Calculated properties

CoNiGeSi3 in R3m, Pt substituting for Ni, 1 in 4 / DFT (PBE) / substitution energy -0.08 eV
monoclinic SnGe7Si2 in Cm, arsenic substitutional on germanium (site 4 of 7), on 1 of 21 sublattice sites / DFT (PBE) (remark: doubtful: it includes the strain energy of another functional's geometry) / substitution energy 0.49 eV
tetragonal CdSc2S4 in I4_1/amd, zinc substitutional on cadmium, on 1 of 4 sublattice sites / DFT (PBEsol) / substitution energy -0.19 eV
orthorhombic AlGaN2 in C222, germanium substitutional on aluminum, biaxially strained by -0.5% in the (110) plane ({100} in cubic notation), substituted fraction 1/8 / DFT (PBE) / substitution energy 4.20 eV
hexagonal BeSe in P6_3mc, arsenic substitutional on selenium, biaxial ε∥ = -3% on (0001), doping level 1/18 / DFT (PBEsol) / substitution energy 2.37 eV
TaSbO5 in Pm, N substituting for O (next to 2 Sb), 1 in 20 / DFT (r2SCAN) (remark: doubtful: it includes the strain energy of another functional's geometry) / substitution energy 4.62 eV
rhombohedral AlInO3 in R3c, germanium substitutional on aluminum, on 1 of 8 sublattice sites / PBEsol+D3(BJ) (remark: doubtful: it includes the strain energy of another functional's geometry) / substitution energy 5.08 eV
cubic CoP3 in Im-3, platinum substitutional on cobalt, on 1 of 8 sublattice sites / MACE-MPA-0 (machine-learned potential) / substitution energy 0.12 eV
TiSiO4 in F-43m, Al substituting for Si, 1 in 4 / DFT (r2SCAN) (remark: doubtful: it includes the strain energy of another functional's geometry) / substitution energy 2.60 eV
hexagonal AlNb4TiC2 in P-6m2, cadmium substitutional on aluminum, on 1 of 4 sublattice sites / SevenNet-l3i5 (machine-learned potential) / substitution energy 1.07 eV
rhombohedral Cu4SrAs2 in R-3m, lutetium substitutional on strontium, on 1 of 4 sublattice sites / PET-MAD-S 1.6 (machine-learned potential) / substitution energy 0.31 eV
Ge7Si in P3m1, Bi substituting for Si, 1 in 4 / rSCAN (remark: doubtful: it includes the strain energy of another functional's geometry) / substitution energy 1.19 eV
trigonal TiSiC2 in P3m1, niobium substitutional on titanium (site 2 of 3), on 1 of 9 sublattice sites / SevenNet-l3i5 (machine-learned potential) / substitution energy 0.54 eV
Zn2SSe in P63mc, Ga substituting for Zn (next to 1 S and 3 Se), 1 in 16 / PBE+D3(BJ) (remark: doubtful: it includes the strain energy of another functional's geometry) / substitution energy 1.40 eV
Zn4S3Se in P3m1, P substituting for S (site 1 of 3), 1 in 12 / PET-OMat-S (machine-learned potential) / substitution energy 1.81 eV
demicheleite-(I) (BiSI) in Pnma, selenium substitutional on iodine, on 1 of 8 sublattice sites / r2SCAN+D4 (remark: doubtful: it includes the strain energy of another functional's geometry) / substitution energy 1.77 eV
HfNI, sulfur substitutional on iodine in a sheet, on 1 of 8 sublattice sites / SevenNet-l3i5 (machine-learned potential) / substitution energy -0.11 eV
rhombohedral BiSb3STe5 in R3m, selenium substitutional on tellurium (site 1 of 5), on 1 of 20 sublattice sites / MACE-MPA-0+D3(BJ) (machine-learned potential) / substitution energy -0.21 eV
trigonal Zn3Mg3S5Se in P3m1, mercury substitutional on zinc (site 3 of 3), on 1 of 9 sublattice sites / DFT (PBEsol) / substitution energy 1.20 eV
α-ThSiO4, lanthanum substitutional on thorium, on 1 of 8 sublattice sites / DFT (r2SCAN) / substitution energy 4.00 eV
trigonal Ta4CN in P-3m1, boron substitutional on carbon, on 1 of 4 sublattice sites / DFT (PBEsol) (remark: doubtful) / substitution energy 0.44 eV
tetragonal CdMgTe2 in P-4m2, lithium substitutional on magnesium, on 1 of 8 sublattice sites / DFT (PBE) (remark: doubtful: it includes the strain energy of another functional's geometry) / substitution energy 0.97 eV
rhombohedral GaInAsSb in R3m, sulfur substitutional on antimony, on 1 of 7 sublattice sites / DFT (r2SCAN) (remark: doubtful) / substitution energy -0.95 eV
trigonal HfZrS3Se in P3m1, chlorine substitutional on selenium, on 1 of 4 sublattice sites / rev-vdW-DF2 (remark: doubtful: it includes the strain energy of another functional's geometry) / substitution energy -0.89 eV
tetragonal Cr2VO6 in P4_2/mnm, bismuth substitutional on vanadium, on 1 of 4 sublattice sites / DFT (r2SCAN) (remark: doubtful: it includes the strain energy of another functional's geometry) / substitution energy 6.33 eV
KLaTi2O6 in Cm, In substituting for Ti (site 2 of 2), 1 in 6 / AM05 (remark: doubtful: it includes the strain energy of another functional's geometry) / substitution energy 6.80 eV
rhombohedral Ge3Si3N8 in R3, gallium substitutional on silicon, on 1 of 6 sublattice sites / MACE-MPA-0 (machine-learned potential) / substitution energy 2.14 eV
tetragonal Al5CuMoW in P4/mmm, platinum substitutional on copper, on 1 of 4 sublattice sites / SevenNet-0 (machine-learned potential) / substitution energy -1.34 eV
trigonal Nb4S3Se5 in P3m1, arsenic substitutional on selenium (site 5 of 5), on 1 of 15 sublattice sites / PBE+D3(BJ) / substitution energy 1.47 eV
orthorhombic AlLaO3 in Imma, zirconium substitutional on lanthanum, on 1 of 8 sublattice sites / PET-OMat-S+D3(BJ) (machine-learned potential) / substitution energy 2.55 eV
WMoS2Se2 in P-6m2, Sc substituting for Mo, 1 in 4 / PBE+D3(BJ) / substitution energy 0.08 eV
cubic ZnY4P4O in P-43m, nitrogen substitutional on oxygen, on 1 of 4 sublattice sites / DFT (PBEsol) / substitution energy 4.05 eV